Calculated properties

compound; space group; theory; result
Gd3YTa12O36; Cm; HSE06; calculated E_g^SOC 4.85 eV
BiGa15Te8Se32; I-4; HSEsol; "calculated E_g^SOC 1.52 eV; mass per unit volume 5.52 g cm⁻³; formation energy ΔE_cp relative to the most competing phases 20 meV per atom"
ordered Mg0.9375Cd0.0625B9N; R3m; HSE06; calculated E_g^SOC 2.32 eV
Mg8Hg7SnO16; C2/m; B3LYP; "calculated E_g^SOC 0.98 eV; mass per unit volume 7.34 g cm⁻³; formation energy ΔE_cp relative to the most competing phases 168 meV per atom"
Zr7GeO16; P1; HSE06; calculated E_g^SOC 5.31 eV
Zr(HF)(HNO3)15(XeF2)12(NO3)Xe3F7; Cm; HSE06; calculated E_g^SOC 0.49 eV
Lu8Y7AlO16(O2)8; Cm; HSE06; calculated E_g^SOC 5.40 eV
Ba8Cr7SbF40; P1; r²SCANh; "calculated E_g^SOC 4.56 eV; mass per unit volume 4.88 g cm⁻³; formation energy ΔE_cp relative to the most competing phases 17 meV per atom"
YIn7Si8O28; C2; r²SCANh; "calculated E_g^SOC 4.75 eV; mass per unit volume 4.92 g cm⁻³; formation energy ΔE_cp relative to the most competing phases 2 meV per atom"
Bi15SbO24; P1; r²SCANh; "calculated E_g^SOC 3.12 eV; mass per unit volume 8.35 g cm⁻³; formation energy ΔE_cp relative to the most competing phases 9 meV per atom"
Sr7MgTa16O48; Cm; r²SCANh; "calculated E_g^SOC 4.73 eV; mass per unit volume 7.61 g cm⁻³; formation energy ΔE_cp relative to the most competing phases 19 meV per atom"
MgZn31O16Se16; C2; r²SCANh; "calculated E_g^SOC 1.82 eV; mass per unit volume 5.65 g cm⁻³; formation energy ΔE_cp relative to the most competing phases 121 meV per atom"
Ba16Zr12Ti3SiO48; I4mm; r²SCANh; "calculated E_g^SOC 3.90 eV; mass per unit volume 6.23 g cm⁻³; formation energy ΔE_cp relative to the most competing phases 37 meV per atom"
Ca27(SeO)(O2)26; I4mm; HSE06; calculated E_g^SOC 3.57 eV
Ra4CaHf5O15; R-3m; HSE06; calculated E_g^SOC 5.09 eV
Zn16GeSi7O32; Cm; r²SCANh; "calculated E_g^SOC 4.26 eV; mass per unit volume 4.37 g cm⁻³; formation energy ΔE_cp relative to the most competing phases 19 meV per atom"